{"formula": "Ru2PtAl3 intermetallic", "sg": "P4/mmm", "case": "(101) surface, 11.4 Å thick film", "xc": "HSE", "remark": "doubtful", "work function [eV]": 3.9}
{"formula": "calcium vanadium boride (CaVB4)", "sg": "P6/mmm", "xc": "GGA-PBEsol", "elastic modulus C33 [GPa]": 369.1, "elastic modulus C44 [GPa]": 164.6, "Hill-averaged Poisson ratio": 0.132, "polycrystalline longitudinal sound velocity [km s⁻¹]": 10.61, "polycrystalline transverse sound velocity [km s⁻¹]": 6.906, "Debye temperature (elastic) [K]": 1063}
{"formula": "Rb2In3 intermetallic", "sg": "I4/mmm", "xc": "evGW0@r2SCAN", "computed band gap [eV]": 0.5}
{"formula": "BaCa2LaNi intermetallic", "sg": "P4/mmm", "case": "neutral lanthanum on the barium site, 30-site supercell, all Δμ = 0 relative to the elemental phases", "xc": "r²SCAN", "formation energy [eV]": 0.3}
{"formula": "SrSeO4 (strontium selenate)", "sg": "I4_1/a", "case": "(001) surface, 6.1 Å thick film", "xc": "r²SCAN", "ionization potential (IP) [eV]": 7.5}
{"formula": "LaHfAu2Ga2", "sg": "Amm2", "xc": "GGA-PBEsol", "DOS near EF (about ±0.4 eV) [states/eV per atom]": 0.612}
{"formula": "Cr3Mn3O8", "sg": "C2/m", "case": "neutral Cr vacancy (site 2 of 2), 28-atom cell", "xc": "GGA-PBEsol", "remark": "not the ground state", "computed HOMO-LUMO gap [eV]": 0.000}
{"formula": "fluorite-type PtSn2", "sg": "Fm-3m", "case": "tin-site molybdenum, 1/16 substitution", "xc": "GGA-PBEsol", "remark": "doubtful", "energy of substitution [eV]": 1.9}
{"formula": "Sb6SeTe8", "case": "neutral Sb vacancy (next to 1 Se and 5 Te) in a sheet, 30-atom cell", "xc": "LAK", "work function [eV]": 4.6}
{"formula": "Sc3RuCoGa4 intermetallic", "sg": "P3", "xc": "GGA-PBEsol", "DOS near EF (about ±0.4 eV) [states/eV per atom]": 0.557}
{"formula": "sodium molybdenum fluoride (NaMoF6)", "sg": "Fm-3m", "case": "(001) surface, 8.4 Å thick film", "xc": "HSE03", "remark": "doubtful: this k-mesh is coarse for a metal", "ionization potential (IP) [eV]": 7.2}
{"formula": "Mg3AgIn intermetallic", "sg": "Pm-3m", "case": "neutral vacancy on the silver sublattice, 30-site supercell, all Δμ = 0 relative to the elemental phases", "xc": "GGA-PBEsol", "formation energy [eV]": 0.8}
{"formula": "Mn2AuN", "sg": "R-3m", "case": "(11-20) surface, 8.6 Å film", "xc": "DFT-LDA", "remark": "doubtful: it includes the strain energy of another functional's geometry", "γ_surf [J m⁻²]": 2.2}
{"formula": "MgHgZn2Se4", "sg": "I-42m", "case": "I substituting for Se, 1 in 16", "xc": "HSE", "computed largest spacing between adjacent energy levels near the Fermi level [eV]": 1.513, "computed HOMO-LUMO gap [eV]": 0.000}
{"formula": "MgCu4In intermetallic", "sg": "F-43m", "case": "copper-site gold, 1/16 substitution", "xc": "r²SCAN", "a [angstrom]": 7.040, "doped-site bond distance d_avg, averaged over the 6 nearest neighbours [angstrom]": 2.586, "relative change in volume per atom [%]": 2.296}
{"formula": "barium copper oxide (Ba2Cu3O5)", "sg": "Immm", "xc": "HSE", "remark": "doubtful: it includes the strain energy of another functional's geometry", "formation energy from the elements [eV per atom]": -1.3}